Calculated properties

K2NbBr2I4 (I4/mmm) was studied in rVV10, where its density of electronic states g(E) within roughly 0.2 eV on either side of the Fermi level equals 0.936 states/eV per atom.
Within DFT (LDA), SbP5 (Cm) (-4.5% biaxial strain in the (001) plane, other dimensions held) is found to have a density of electronic states g(E) within roughly 0.2 eV on either side of the Fermi level of 0.243 states/eV per atom.
Within r2SCAN+rVV10, NbIrCu4 (F-43m) is found to have a density of electronic states g(E) within roughly 0.2 eV on either side of the Fermi level of 0.200 states/eV per atom.
Mo3 Ti5 (P4/mmm) was studied in DFT-HSE06, where its density of electronic states g(E) within roughly 0.2 eV on either side of the Fermi level equals 0.933 states/eV per atom.
Al2 C2 Mo5 N1 (R-3m) (under 5 GPa pressure) was studied in DFT (LDA), where its density of electronic states g(E) within roughly 0.2 eV on either side of the Fermi level equals 0.843 states/eV per atom.
Within vdW-DF3-opt1, Nb5Te2 (I4/mmm) is found to have a density of electronic states g(E) within roughly 0.2 eV on either side of the Fermi level of 0.923 states/eV per atom.
In1 Se2 (P-3m1) was studied in DFT-HSE06, where its density of electronic states g(E) within roughly 0.2 eV on either side of the Fermi level equals 0.514 states/eV per atom and its mean carrier speed at the Fermi energy equals 6.994 10⁵ m/s.
Within HISS, As1 Au3 Ba2 Sn4 (P-4m2) is found to have a density of electronic states g(E) within roughly 0.2 eV on either side of the Fermi level of 0.340 states/eV per atom.
Within vdW-DF2, Cd1 Ga1 Mg1 Ti1 (Pmmm) (ε_biax = -0.5% in the (010) plane) is found to have a density of electronic states g(E) within roughly 0.2 eV on either side of the Fermi level of 0.576 states/eV per atom, a mean carrier speed at the Fermi energy of 3.740 10⁵ m/s, a ΔE vs. the undeformed cell of 0.478 meV/atom and an average in-plane normal stress (+ tensile, − compressive) of -0.601 GPa.
Within DFT-r2SCAN, InAuAs2 (C2/m) (-1.6% biaxial strain in the (001) plane) is found to have a density of electronic states g(E) within roughly 0.2 eV on either side of the Fermi level of 0.233 states/eV per atom, a mean carrier speed at the Fermi energy of 8.980 10⁵ m/s, a ΔE vs. the undeformed cell of 4.402 meV/atom and an average in-plane normal stress (+ tensile, − compressive) of -1.745 GPa.
Ca2 Ge1 Si1 Zn6 (Amm2) was studied in DFT-PBEsol, where its density of electronic states g(E) within roughly 0.2 eV on either side of the Fermi level equals 0.269 states/eV per atom.
Ag1 In3 Sb3 (I4mm) was studied in DFT-PBEsol, where its density of electronic states g(E) within roughly 0.2 eV on either side of the Fermi level equals 0.484 states/eV per atom.
Within v2-sregTM, TiNbMo3Al3 (Pmm2) (+1.5% shear strain between [100] and [001]) is found to have a density of electronic states g(E) within roughly 0.2 eV on either side of the Fermi level of 0.664 states/eV per atom.
Ge1 In4 S3 (I4/mmm) (under 1 GPa pressure) was studied in DFT-r2SCAN, where its density of electronic states g(E) within roughly 0.2 eV on either side of the Fermi level equals 0.251 states/eV per atom.
Al4 Mg1 Sr1 (P6/mmm) was studied in vdW-DF-cx, where its density of electronic states g(E) within roughly 0.2 eV on either side of the Fermi level equals 0.490 states/eV per atom.
Co1 Mn2 Pb1 (F-43m) was studied in DFT (LDA), where its density of electronic states g(E) within roughly 0.2 eV on either side of the Fermi level equals 1.333 states/eV per atom, its mean carrier speed at the Fermi energy equals 2.081 10⁵ m/s, its electron spin polarization in an energy window around E_F equals -54.62 % and its largest on-site spin moment equals 3.143 Bohr magnetons.
Within DFT-HSE06, HfGaB4 (Immm) is found to have a density of electronic states g(E) within roughly 0.2 eV on either side of the Fermi level of 0.141 states/eV per atom.
Within TM, tungsten dioxide (Fm-3m) (remark: doubtful) is found to have a density of electronic states g(E) within roughly 0.2 eV on either side of the Fermi level of 1.520 states/eV per atom.
Within DFT-r2SCAN, Co1 Re1 S4 (Cmmm) is found to have a density of electronic states g(E) within roughly 0.2 eV on either side of the Fermi level of 0.761 states/eV per atom.
Within DFT-r2SCAN, Ga5NAs3Sb (Cm) (on the lattice of In5NAs3Sb) (remark: doubtful: a control may not isolate what it is meant to, or may not be quite as described) is found to have a density of electronic states g(E) within roughly 0.2 eV on either side of the Fermi level of 0.161 states/eV per atom.
Within LDA (VWN), As2 La1 Mg2 (P-3m1) (ε_biax = +1.5% in the (0001) plane) is found to have a density of electronic states g(E) within roughly 0.2 eV on either side of the Fermi level of 0.426 states/eV per atom.
Au2 Ca2 Ga1 Sn3 (Cm) (under 0.5 GPa pressure) was studied in vdW-DF-cx (remark: doubtful: the result may owe much to the strain of another method's geometry), where its density of electronic states g(E) within roughly 0.2 eV on either side of the Fermi level equals 0.315 states/eV per atom.
Within vdW-DF3-opt1, Au1 La1 Si1 Zn2 (Imm2) is found to have a density of electronic states g(E) within roughly 0.2 eV on either side of the Fermi level of 0.353 states/eV per atom.
Within r2SCAN+D3(BJ), Ca3 Pt4 Y1 (I4/mmm) (uniaxially strained by -1.5% along [001]) is found to have a density of electronic states g(E) within roughly 0.2 eV on either side of the Fermi level of 0.296 states/eV per atom, a ΔE vs. the undeformed cell of 1.178 meV/atom and a uniaxial stress σ (positive in tension) of -1.229 GPa.
Within DFT-r2SCAN, Al2 Ga3 N4 Sb1 (Cm) is found to have a density of electronic states g(E) within roughly 0.2 eV on either side of the Fermi level of 0.168 states/eV per atom.
1T-palladium diselenide (P-3m1) was studied in BLYP, where its density of electronic states g(E) within roughly 0.2 eV on either side of the Fermi level equals 0.417 states/eV per atom and its mean carrier speed at the Fermi energy equals 5.734 10⁵ m/s.
Within DFT-PBEsol, BaCaSnBiO6 (F-43m) (at 9 GPa) is found to have a density of electronic states g(E) within roughly 0.2 eV on either side of the Fermi level of 0.103 states/eV per atom.
Within DFT-r2SCAN, Pt4 Rh3 (Immm) (+2.4% strain along [001], no Poisson relaxation) is found to have a density of electronic states g(E) within roughly 0.2 eV on either side of the Fermi level of 1.785 states/eV per atom, a ΔE vs. the undeformed cell of 9.801 meV/atom and a uniaxial stress σ (positive in tension) of 8.395 GPa.
Within DFT-PBEsol, Hf3Ge2 (P4/mbm) (+4.5% shear strain between [001] and [110]) is found to have a density of electronic states g(E) within roughly 0.2 eV on either side of the Fermi level of 0.690 states/eV per atom, a ΔE vs. the undeformed cell of 13.00 meV/atom and a σ_shear of 5.004 GPa.
Within DFT-r2SCAN, Co4 Fe4 N1 (I4/mmm) (shear strain of +2.4% between the [110] and [001] directions) is found to have a density of electronic states g(E) within roughly 0.2 eV on either side of the Fermi level of 0.480 states/eV per atom, an electron spin polarization in an energy window around E_F of -39.31 % and a largest on-site spin moment of 2.843 Bohr magnetons.
Mg1 Pd2 Ta1 (Cmmm) (same cell size and shape as MgZrPd2) was studied in DFT-PBEsol, where its density of electronic states g(E) within roughly 0.2 eV on either side of the Fermi level equals 0.690 states/eV per atom.
Within WC, Al4N2PAs (Cm) is found to have a density of electronic states g(E) within roughly 0.2 eV on either side of the Fermi level of 0.082 states/eV per atom.